single Sr atom on freestanding monolayer 1H-WS2 with an O_S substitutional defect in the upper face, at its adsorption site for approach from above, sheet supercell of 81 atoms
functional: r2SCAN+rVV10
remark: the spin state depends on the k-mesh
highest filled level relative to the vacuum (on the atom's side): -3.52 eV
lowest empty level relative to the vacuum (on the atom's side): -3.46 eV

Ga adatom on freestanding 1T-PtSe2 (monolayer) with an isolated Pt vacancy, at its adsorption site for approach from above, sheet supercell of 47 atoms
functional: HSE06+rVV10 on r2SCAN+rVV10 geometries
highest filled level relative to the vacuum (on the atom's side): -5.32 eV
lowest empty level relative to the vacuum (on the atom's side): -4.43 eV

Re adatom on free-standing single-layer 1H-MoS2 containing three empty S columns about one ring, adsorbed state, 75-atom supercell of the sheet
functional: r2SCAN+rVV10
highest filled level relative to the vacuum (on the atom's side): -5.52 eV
lowest empty level relative to the vacuum (on the atom's side): -5.01 eV

Sc adatom on a free-standing GaSe monolayer containing a single top-layer Se vacancy, at its adsorption site for approach from above, sheet supercell of 63 atoms
functional: r2SCAN+rVV10
highest filled level relative to the vacuum (on the atom's side): -4.74 eV
lowest empty level relative to the vacuum (on the atom's side): -3.90 eV

one Cs atom on a free-standing octahedral (1T) ZrS2 monolayer missing one S atom from its upper face, at its adsorption site for approach from above, sheet supercell of 47 atoms
functional: r2SCAN+rVV10
remark: the spin state depends on the k-mesh
highest filled level relative to the vacuum (on the atom's side): -4.24 eV
lowest empty level relative to the vacuum (on the atom's side): -4.14 eV

single Sc atom on freestanding pristine monolayer InSe, adsorbed state, 64-atom supercell of the sheet
functional: HSE06+rVV10 on r2SCAN+rVV10 geometries
highest filled level relative to the vacuum (on the atom's side): -4.91 eV
lowest empty level relative to the vacuum (on the atom's side): -3.98 eV

one Cs atom on suspended single-layer 1H-WSe2 with a vacancy cluster of one W plus three nearest-neighbour Se atoms, cut from the top face, at its adsorption site for approach from above, sheet supercell of 77 atoms
functional: r2SCAN+rVV10
highest filled level relative to the vacuum (on the atom's side): -4.12 eV
lowest empty level relative to the vacuum (on the atom's side): -3.71 eV

one zirconium atom on an unsupported 1T-HfSe2 monolayer with two selenium vacancies, one on each side, at the closest possible distance, adsorbed state, 46-atom supercell of the sheet
functional: r2SCAN+rVV10
remark: the spin state depends on the k-mesh
highest filled level relative to the vacuum (on the atom's side): -4.57 eV
lowest empty level relative to the vacuum (on the atom's side): -4.41 eV

one Sc atom on free-standing monolayer 1H-MoSe2 with O in place of one Se of the upper face, where it lands from above, in a periodic sheet of 81 atoms
functional: r2SCAN+rVV10
highest filled level relative to the vacuum (on the atom's side): -4.04 eV
lowest empty level relative to the vacuum (on the atom's side): -3.76 eV

one Zr atom on free-standing monolayer 1H-WS2 with two neighbouring S vacancies in the upper face, where it lands from above, in a periodic sheet of 79 atoms
functional: r2SCAN+rVV10
highest filled level relative to the vacuum (on the atom's side): -5.32 eV
lowest empty level relative to the vacuum (on the atom's side): -4.22 eV

isolated Re atom on substrate-free single-layer h-BN with a 21.8° misorientation tilt boundary of pentagons and heptagons having homonuclear N-N bonds, at its adsorption site for approach from above, sheet supercell of 96 atoms
functional: HSE06+rVV10 on r2SCAN+rVV10 geometries
remark: the cell has a second, opposite boundary
highest filled level relative to the vacuum (on the atom's side): -4.81 eV
lowest empty level relative to the vacuum (on the atom's side): -2.17 eV

isolated Mg atom on substrate-free 1H-WSe2 single layer with two side-by-side through-thickness Se divacancies, adsorbed state, 77-atom supercell of the sheet
functional: HSE06+rVV10 on r2SCAN+rVV10 geometries
highest filled level relative to the vacuum (on the atom's side): -5.30 eV
lowest empty level relative to the vacuum (on the atom's side): -4.12 eV